Crystal, System, Method, Remark, Result
amorphous InGaZnO4, "Zn atom (bonded to 4 O at 1.86 to 2.08 Å), defect-free, quenched sample 4", DFT-r2SCAN, such values missed their lab check; a learned potential made the glass, ⁶⁷Zn NMR quadrupolar coupling parameter C_Q -21.6 MHz; EFG tensor asymmetry 0.68
amorphous In-Ga-Zn-O (In:Ga:Zn = 1:3:2), "Zn atom (bonded to 5 O; 2.52 Å from the defect) at interstitial H (charge +1; as a hydroxyl; nearest metals Ga at 2.4 Å, Zn at 2.5 Å, Zn at 2.8 Å, Zn at 2.9 Å and Zn at 2.9 Å)", HSE06 on r²SCAN geometries, such values missed their lab check; a learned potential made the glass, ⁶⁷Zn NMR quadrupolar coupling parameter C_Q -5.0 MHz
amorphous In-Ga-Zn-O (In:Ga:Zn = 1:3:6), "Zn atom (bonded to 5 O at 1.94 to 2.20 Å), quenched, defect-free, sample ID 2", r²SCAN with semicore states, "such values missed their lab check; a learned potential made the glass; the sign means little, as η is near 1", ⁶⁷Zn NMR quadrupolar coupling parameter C_Q -9.6 MHz
amorphous In-Ga-Zn oxide (In:Ga:Zn = 1:1:2), "Zn atom (bonded to 4 O; 2.59 Å from the defect) at interstitial H (charge -1; as H on metal; nearest metals Zn at 1.6 Å, Zn at 1.9 Å, Zn at 2.6 Å, Ga at 2.8 Å and Zn at 3.2 Å)", LAK on r²SCAN geometries, such values missed their lab check; a learned potential made the glass; usually not the lowest form at this charge, ⁶⁷Zn NMR quadrupolar coupling parameter C_Q -15.0 MHz
amorphous In-Ga-Zn oxide (In:Ga:Zn = 1:1:4), "Zn atom (bonded to 4 O; 3.14 Å from the defect) at interstitial H (charge -1; as H on metal; nearest metals Zn at 1.7 Å, Zn at 1.8 Å, Zn at 2.4 Å, Zn at 2.6 Å and Zn at 2.6 Å)", HSE06 on r²SCAN geometries, such values missed their lab check; a learned potential made the glass; usually not the lowest form at this charge, ⁶⁷Zn NMR quadrupolar coupling parameter C_Q -22.2 MHz